Simulation summary

1. tetragonal Rh₂NiAl₃ (space group P4/mmm), neutral v_Ni defect, 24-site supercell, all Δμ = 0 relative to the elemental phases: MS0 (remark: doubtful: it includes the strain energy of another functional's geometry) defect formation enthalpy ΔH_f 1.33 eV
2. V3Pt4Ni (space group Pmmm), neutral Pt vacancy (next to 4 Pt and 8 V), 32-atom cell, from the pure elements: MACE-MPA-0 (machine-learned potential) defect formation enthalpy ΔH_f 2.66 eV
3. hexagonal In₂SeS (space group P6₃mc), neutral v_Se defect (site 1 of 2), 48-site supercell, all Δμ = 0 relative to the elemental phases: r²SCAN+D3(BJ) defect formation enthalpy ΔH_f 2.47 eV
4. cubic MgPtSn (space group F-43m), neutral v_Pt defect, 24-site supercell, all Δμ = 0 relative to the elemental phases: GGA-PBEsol defect formation enthalpy ΔH_f 2.10 eV
5. monoclinic Rb₂LaBiS₄ (space group P2/m), neutral v_S defect (next to 1 Bi and 2 La), 32-site supercell, all Δμ = 0 relative to the elemental phases: WC (remark: doubtful: it includes the strain energy of another functional's geometry) defect formation enthalpy ΔH_f 3.68 eV
6. tetragonal BaAgSn (space group P4/nmm), neutral Ag_Sn defect, 24-site supercell, all Δμ = 0 relative to the elemental phases: r²SCAN defect formation enthalpy ΔH_f 0.77 eV
7. monoclinic Mg₂Cd₃ZnTe₆ (space group Cm), neutral v_Mg defect (site 2 of 2), 36-site supercell, all Δμ = 0 relative to the elemental phases: optB86b-vdW (remark: doubtful: it includes the strain energy of another functional's geometry) defect formation enthalpy ΔH_f 3.51 eV
8. orthorhombic MgFeCr₄O₈ (space group Imm2), neutral Fe_Cr defect (site 2 of 2), 28-site supercell, all Δμ = 0 relative to the elemental phases: HSE (remark: doubtful: it includes the strain energy of another functional's geometry) defect formation enthalpy ΔH_f 1.96 eV
9. Sc2HfRu3 (space group P-3m1), neutral Ru vacancy (next to 3 Hf and 5 Sc), 36-atom cell, from the pure elements: GGA-PBEsol defect formation enthalpy ΔH_f 1.86 eV
10. PtAu3In2 (space group C2/m), neutral Au vacancy (12-fold site), 36-atom cell, from the pure elements: r²SCAN (remark: doubtful: it includes the strain energy of another functional's geometry) defect formation enthalpy ΔH_f 0.07 eV
11. orthorhombic Cs₂Ag₂HfSe₄ (space group C222), neutral v_Hf defect, 36-site supercell, all Δμ = 0 relative to the elemental phases: r²SCAN defect formation enthalpy ΔH_f 7.12 eV
12. monoclinic Au₆In₂Sn (space group C2/m), neutral v_In defect, 27-site supercell, all Δμ = 0 relative to the elemental phases: HSE (remark: doubtful: it includes the strain energy of another functional's geometry) defect formation enthalpy ΔH_f 0.78 eV
13. La6RhZn2 (space group P-62m), neutral Zn interstitial, 27-atom cell, from the pure elements: PET-OMat-S (machine-learned potential) defect formation enthalpy ΔH_f -0.40 eV
14. rhombohedral Mg₄Pd₃Au (space group R-3m), neutral v_Pd defect (site 2 of 2), 32-site supercell, all Δμ = 0 relative to the elemental phases: GGA-PBEsol defect formation enthalpy ΔH_f 1.33 eV
15. tetragonal SrRhGa₆ (space group P4/mmm), neutral v_Ga defect (5-fold site), 32-site supercell, all Δμ = 0 relative to the elemental phases: GGA-PBEsol defect formation enthalpy ΔH_f 1.24 eV
16. tetragonal SrPdZnGa₂ (space group I-4m2), neutral v_Sr defect, 25-site supercell, all Δμ = 0 relative to the elemental phases: HSE (remark: doubtful: it includes the strain energy of another functional's geometry) defect formation enthalpy ΔH_f 3.14 eV
17. TaNi4Cu (space group F-43m), neutral Cu vacancy, 24-atom cell, from the pure elements: r²SCAN defect formation enthalpy ΔH_f 1.84 eV
18. trigonal MgCdZn₆O₈ (space group P3m1), neutral Mg_Zn defect (site 1 of 2), 32-site supercell, all Δμ = 0 relative to the elemental phases: MACE-MPA-0 (machine-learned potential) defect formation enthalpy ΔH_f -2.39 eV
19. Zn8S5Se3 (space group Pmm2), neutral Se-on-S antisite (site 3 of 3), 32-atom cell, from the pure elements: GGA-PBEsol defect formation enthalpy ΔH_f 0.32 eV
20. Pt3Pd2Zn4 (space group P-3m1), neutral Pd vacancy, 36-atom cell, from the pure elements: r²SCAN+SOC defect formation enthalpy ΔH_f 1.15 eV
21. HfSnS2Te2 (space group P3m1), neutral Sn vacancy (next to 6 S), 36-atom cell, from the pure elements: rev-vdW-DF2 (remark: doubtful: it includes the strain energy of another functional's geometry) defect formation enthalpy ΔH_f 5.45 eV
22. monoclinic K₂PbHfSe₄ (space group P2/m), neutral v_Pb defect, 32-site supercell, all Δμ = 0 relative to the elemental phases: HSE (remark: doubtful: it includes the strain energy of another functional's geometry) defect formation enthalpy ΔH_f 2.98 eV
23. trigonal CaMg₅P₄ (space group P-3m1), neutral v_P defect (next to 7 Mg), 40-site supercell, all Δμ = 0 relative to the elemental phases: DFT-LDA defect formation enthalpy ΔH_f 3.18 eV
24. tetragonal SrAcFeO₄ (space group I4mm), neutral Hᵢ defect, 35-site supercell, all Δμ = 0 relative to the elemental phases: r²SCAN+rVV10 (remark: doubtful: it includes the strain energy of another functional's geometry) defect formation enthalpy ΔH_f 0.57 eV
25. orthorhombic CaSc₂SiN₄ (space group Cmcm), neutral v_N defect (next to 4 Sc), 48-site supercell, all Δμ = 0 relative to the elemental phases: MACE-MPA-0 (machine-learned potential) defect formation enthalpy ΔH_f 3.84 eV
26. tetragonal La₅AgS₈ (space group I-4), neutral Ag_La defect (site 2 of 2), 28-site supercell, all Δμ = 0 relative to the elemental phases: r²SCAN+SOC defect formation enthalpy ΔH_f 7.08 eV
27. monoclinic In₂Ga₄As₅Sb (space group Pm), neutral v_As defect (site 2 of 5), 48-site supercell, all Δμ = 0 relative to the elemental phases: r²SCAN defect formation enthalpy ΔH_f 2.80 eV
28. Zr5N5O2 (space group C2/m), neutral N vacancy (4-fold site), 36-atom cell, from the pure elements: r²SCAN defect formation enthalpy ΔH_f 3.72 eV
29. rhombohedral Ge₅S₂Se₂Te (space group R3m), neutral Se_S defect (site 1 of 2), 40-site supercell, all Δμ = 0 relative to the elemental phases: AM05 (remark: doubtful: it includes the strain energy of another functional's geometry) defect formation enthalpy ΔH_f -0.16 eV
30. cubic Y₄O (space group Pm-3m), neutral v_Y defect (12-fold site), 35-atom host supercell, Y-rich regime: TM (remark: doubtful: it includes the strain energy of another functional's geometry) defect formation enthalpy ΔH_f 1.59 eV
31. triclinic W₃MoS₃Te₅ (space group P1), neutral v_Te defect (site 3 of 5), 24-site supercell, all Δμ = 0 relative to the elemental phases: rev-vdW-DF2 (remark: doubtful: it includes the strain energy of another functional's geometry) defect formation enthalpy ΔH_f 2.10 eV
32. rhombohedral Ba₂Pd₃In (space group R-3m), neutral Nᵢ defect, 24-site supercell, all Δμ = 0 relative to the elemental phases: HSE (remark: doubtful: it includes the strain energy of another functional's geometry) defect formation enthalpy ΔH_f 0.96 eV